DFT results

According to hybrid DFT (HSE06), Nb₃Mo₅ (P4mm) (remark: doubtful: it includes the strain energy of another functional's geometry) has an enthalpy of formation of -0.10 eV per atom.
According to AM05, SnIn₂GeN₄ (I4̄2m) has an enthalpy of formation of 0.10 eV per atom.
According to MACE-MPA-0 (machine-learned potential), RuCoNiAl₃ (P4mm) has an enthalpy of formation of -0.65 eV per atom.
According to MACE-MPA-0+D3(BJ) (machine-learned potential), ZnHg₂O₃ (Cc) has an enthalpy of formation of -0.74 eV per atom.
At the DFT (r2SCAN) level, In₄AlAs₅ (I4̄m2) shows an enthalpy of formation of -0.43 eV per atom.
According to optPBE-vdW, Be₂Si₂P₃Sb (C2) has an enthalpy of formation of -0.25 eV per atom.
According to hybrid DFT (HSE06), WTiAl10 (P312) has an enthalpy of formation of -0.19 eV per atom.
At the r2SCAN+rVV10 level, Li₄In₃Ga (P4/mmm) (remark: doubtful: it includes the strain energy of another functional's geometry) shows an enthalpy of formation of -0.31 eV per atom.
At the MACE-MPA-0 (machine-learned potential) level, CaCdO₂ (Pnma) shows an enthalpy of formation of -2.06 eV per atom.
According to DFT (r2SCAN), CdIn₂GeSb₄ (I4̄2m) has an enthalpy of formation of -0.12 eV per atom.
According to MACE-MPA-0 (machine-learned potential), CdZn₆Se₇ (R3m) has an enthalpy of formation of -0.70 eV per atom.
According to RPA@r2SCAN, half-Heusler VCoGe has an enthalpy of formation of -0.36 eV per atom.
According to hybrid DFT (HSE06), Au₄Cu₂Ga (I4/mmm) (remark: doubtful: it includes the strain energy of another functional's geometry) has an enthalpy of formation of -0.08 eV per atom.
At the hybrid DFT (HSE06) level, Rh3Cd2Sb (P-3m1) shows an enthalpy of formation of -0.45 eV per atom.
At the r2SCAN+D3(BJ)-ATM level, CuAl3As2Se2 (P-4m2) shows an enthalpy of formation of -0.66 eV per atom.
According to hybrid DFT (HSE06), Mg₂Hg₄Te₃Se₃ (P1) has an enthalpy of formation of -0.58 eV per atom.
According to PET-OMat-S (machine-learned potential), YCuSi (P6̄2m) has an enthalpy of formation of -0.61 eV per atom.
According to DFT (PBEsol), SrCo₂Ga₂ (I4/mmm) has an enthalpy of formation of -0.22 eV per atom.
According to WC, NbZr₂SiC₄ (P3m1) (remark: doubtful: it includes the strain energy of another functional's geometry) has an enthalpy of formation of -0.04 eV per atom.
According to DFT (r2SCAN), Cu3Zn2Sb (P-3m1) has an enthalpy of formation of 0.10 eV per atom.
At the optB86b-vdW level, Sb2S2Te (R3m) (remark: doubtful: it includes the strain energy of another functional's geometry) shows an enthalpy of formation of -0.30 eV per atom.
According to PET-MAD-S 1.6 (machine-learned potential), Rb₂LiScF₆ (Fm3̄m) has an enthalpy of formation of -3.63 eV per atom.
At the SCAN level, half-Heusler NbIrSn (remark: doubtful: it includes the strain energy of another functional's geometry) shows an enthalpy of formation of -0.77 eV per atom.
At the hybrid DFT (HSE06) level, HfRuSn (F4̄3m) shows an enthalpy of formation of -0.39 eV per atom.
According to hybrid DFT (HSE06), Zr₄O (Pm3̄m) (remark: doubtful: it includes the strain energy of another functional's geometry) has an enthalpy of formation of -1.13 eV per atom.
According to DFT (PBEsol), LiIrSe₂ (R3̄m) has an enthalpy of formation of -0.56 eV per atom.
According to r2SCAN+D3(BJ), CuAuSn (F4̄3m) (remark: doubtful: it includes the strain energy of another functional's geometry) has an enthalpy of formation of -0.02 eV per atom.
At the DFT (LDA) level, Hf₂ZrVN₄ (Pmm2) (remark: doubtful: it includes the strain energy of another functional's geometry) shows an enthalpy of formation of -1.83 eV per atom.
According to optB88-vdW, ZnCdI₄ (P222₁) has an enthalpy of formation of -0.91 eV per atom.
According to optB88-vdW, Ge3C (R3m) (remark: doubtful: it includes the strain energy of another functional's geometry) has an enthalpy of formation of 0.55 eV per atom.
According to DFT (LDA), Hg₄S₃Se (R3m) (remark: doubtful: it includes the strain energy of another functional's geometry) has an enthalpy of formation of -0.31 eV per atom.
According to r2SCAN+D4, Al₄Te₃SeAt₄ (P1) (remark: doubtful: it includes the strain energy of another functional's geometry) has an enthalpy of formation of -0.72 eV per atom.